DFT results

the relaxation of a second structure type (r2SCAN) predicts that monteponite (CdO) has a calculated Kohn–Sham gap change on transformation to the zincblende phase of -0.04 eV and a (V_ZB − V_initial)/V_initial of 25.2 %. r2SCAN+rVV10 gives a Zn₅In₂Te₈(100) slab (I4̄m2) a valence band maximum below the vacuum level of 5.4 eV. DFT (r2SCAN) gives La₁₂Ni₆Te (Im3̄) a volume per atom of 29 Å^3/atom. DFT (r2SCAN) predicts that a Ni₂Ga(101̄0) slab (P6₃/mmc) (no spin) has a surface energy γ of 2.0 J/m².